(001)-oriented cubic RuSe2 surface (space group Pa-3), 9.0 Å thick layer by AM05 -> calculated lowest direct bandgap 0.635 eV
(100)-oriented monoclinic GaI2 surface (space group C2), 16.5 Å thick layer by HSE06 hybrid DFT -> calculated lowest direct bandgap 3.386 eV
CaBa2TeO6, (110) film, thickness of about 12 Å, with substitution of the outermost O by S by HSE06 hybrid DFT -> calculated lowest direct bandgap 2.345 eV
HfTiNi2Si2 (space group R3m) by HSE06 hybrid DFT -> calculated lowest direct bandgap 1.504 eV, orientationally averaged effective hole mass (harmonic average) 0.671 mₑ
(001)-oriented orthorhombic PdRa2O3 surface (space group Immm), 13.5 Å thick layer by HSE12s -> calculated lowest direct bandgap 2.485 eV
Ge2SeTe (space group Pmc21), sheet, 2 layers by GW (G0W0 from r2SCAN) (remark: doubtful: the cells may differ in a second way, such as a distortion that only some of them made, so their differences needn't come from the stated change) -> calculated lowest direct bandgap 0.943 eV
trigonal SnBr2 (space group P-3m1) by HSEsol -> calculated lowest direct bandgap 2.629 eV; vs measured: SnBr2 (Pnma): band gap 3.4 eV
SrCaSn (space group F-43m) by HSEsol -> calculated lowest direct bandgap 1.020 eV, orientationally averaged effective hole mass (harmonic average) 1.218 mₑ
AuBa2Sb, (110) film, film thickness ~12 Å, plane indexed on the ordered lattice, P replacing the outermost Sb atoms by HSE06 hybrid DFT -> calculated lowest direct bandgap 1.069 eV
(010)-oriented monoclinic LaTeO4F surface (space group C2/m), 7.6 Å thick layer by r2SCAN meta-GGA -> calculated lowest direct bandgap 3.786 eV
(001)-oriented monoclinic TiBaO3 surface (space group C2/m), 12.1 Å thick layer by HISS+SOC -> calculated lowest direct bandgap 5.904 eV; vs measured: bulk TiBaO3 (P4mm): smallest direct gap 3.05 eV (298 K, optical absorption)
Mg3Zn3S5Se (space group Cm) by DFT-LDA -> calculated lowest direct bandgap 2.272 eV
(100)-oriented tetragonal AlGaBaTe4 surface (space group P4/nbm), 16.8 Å thick layer by HSE12 -> calculated lowest direct bandgap 2.299 eV
(001)-oriented tetragonal Sr2OPo surface (space group P4/nmm), 9.5 Å thick layer by HSE06 hybrid DFT -> calculated lowest direct bandgap 2.836 eV
K3BAs2 (space group C2/c), (110) surface, 6.3 Å film by DFT-LDA -> calculated lowest direct bandgap 1.245 eV
Cu2HgIn2S5 (space group Cm), (010) surface, 3.9 Å film by HISS -> calculated lowest direct bandgap 2.265 eV
orthorhombic HgCd2S2Te (space group Imm2) by HISS -> calculated lowest direct bandgap 1.222 eV
(100)-oriented tetragonal Cr2CaSrO8 surface (space group I-4m2), 3.7 Å thick layer by HSEsol -> calculated lowest direct bandgap 4.637 eV
arsenopyrite-type FeAsTe by HSE06 hybrid DFT -> calculated lowest direct bandgap 1.602 eV
CdHgO2 (space group R-3m), (11-20) surface, 3.5 Å film by r2SCAN meta-GGA -> calculated lowest direct bandgap 2.309 eV
(100)-oriented orthorhombic Bi2CdBa2 surface (space group Cmc21), 7.5 Å thick layer by HSEsol -> calculated lowest direct bandgap 0.696 eV
monoclinic Mo2TiS3Se3 (space group Cm), sheet, thickness 1 layer by rMS-RPBEl -> calculated lowest direct bandgap 0.488 eV
(010)-oriented orthorhombic SnCu2Te3 surface (space group Imm2), 19.3 Å thick layer by HSE06 hybrid DFT (remark: doubtful) -> calculated lowest direct bandgap 0.447 eV
(100)-oriented tetragonal TiCs2ClBr5 surface (space group I4mm), 3.7 Å thick layer by HSE06 hybrid DFT -> calculated lowest direct bandgap 3.030 eV